DFT results

At the LC-ωPBE-D3(BJ)/SMD//B3LYP-D4 with no outer waters level, the aqueous ligand exchange [Ga(H$_{2}$O)$_{6}$]³⁺ + C$_{4}$H$_{2}$O$_{4}$²⁻ → [Ga(C$_{4}$H$_{2}$O$_{4}$)(H$_{2}$O)$_{4}$]⁺ + 2 H$_{2}$O (ligand, in any protonation state: maleate) (remark: the same calculation in ωB97M-V/SMD missed its lab check; the method's mean absolute error on like measurements is 8.8 log units) shows a log10 of the stability constant at 25 °C of 21.8.